Simulation summary

r2SCAN gives cubic ordered Ca2Mg0.5Zn0.5 in F-43m, No. 216 a Ca 3d PDOS at E_F (states/eV/Ca atom) of 0.72 and a Zn 3d PDOS at E_F (states/eV/Zn atom) of 0.003. r2SCAN gives Ce2VCdAs2O2 in P-4m2 a Ce 5d PDOS at E_F (states/eV/Ce atom) of 0.084, a Ce 4f PDOS at E_F (states/eV/Ce atom) of 1.08, a V 3d PDOS at E_F (states/eV/V atom) of 0.91, a Cd 4d PDOS at E_F (states/eV/Cd atom) of 0.007, an As 4s PDOS at E_F (states/eV/As atom) of 0.005 and an As 4p PDOS at E_F (states/eV/As atom) of 0.15. r2SCAN gives LaCeZn2As2O2 in P4mm a La 5d PDOS at E_F (states/eV/La atom) of 0.002, a La 4f PDOS at E_F (states/eV/La atom) of 0.001, a Ce 5d PDOS at E_F (states/eV/Ce atom) of 0.005, a Ce 4f PDOS at E_F (states/eV/Ce atom) of 0.29, a Zn 3d PDOS at E_F (states/eV/Zn atom) of 0.00 and an As 4s PDOS at E_F (states/eV/As atom) of 0.00. r2SCAN predicts that rhombohedral Y3Fe2CoNi6 in R-3m, No. 166 has an Y 4d PDOS at E_F (states/eV/Y atom) of 0.40, a Fe 3d PDOS at E_F (states/eV/Fe atom) of 0.58, a Co 3d PDOS at E_F (states/eV/Co atom) of 0.79 and a Ni 3d PDOS at E_F (states/eV/Ni atom) of 0.39.